{"compound": "the reaction SiH3SiH2* → SiH3* + SiH2* on Ru(0001)", "method": "r²SCAN+rVV10//rev-vdW-DF2", "remark": "the same calculation in rev-vdW-DF2 missed its lab check; an adsorbate has partly split", "activation barrier relative to the adsorbed reactant [eV]": 0.35}
{"compound": "[Cu(C2H3N3)(H2O)5]2+ in water", "system": "octahedral, doublet, ligand bound by 1 ring N, protonated at ring N; ligand, in any protonation state: 1,2,3-triazole", "method": "B3LYP-D4/C-PCM with no outer waters", "bond distance d(O–H) for the H with the most positive atomic charge [Å]": 0.973, "zero-point vibrational energy [kJ/mol]": 481.9, "coordination number of Cu": 6}
{"compound": "Al-adatom-stabilized clean AlN(0001)-(2×2) surface", "system": "reaction C3H8(g) → CH(CH3)2* + H* (dissociative adsorption; CH(CH3)2 goes to the Al rest atom and H to the Al adatom) at an adatom and the nearest rest atom (bare Al and bare Al), lateral cell area of 1.00 nm²", "method": "r²SCAN+rVV10", "remark": "this method missed its lab check on barriers", "activation energy with respect to the adsorbed reactant [eV]": 1.04, "energy of the transition state above the separated reactants [eV]": 0.74, "reverse barrier height E_b,rev [eV]": 1.25, "energetic span of the reaction path (largest rise from any state to a later one) [eV]": 1.04}
{"compound": "Ru4 cluster on freestanding monolayer MoS2 with one in 16 top S atoms missing", "system": "without surface reaction", "method": "DFT (PBEsol)", "remark": "the same calculation in r2SCAN+rVV10 missed its lab check; rests on an intact structure that is metastable against reacting with the surface", "energy of the heaped or upright form less the flat-lying form [eV]": -0.10}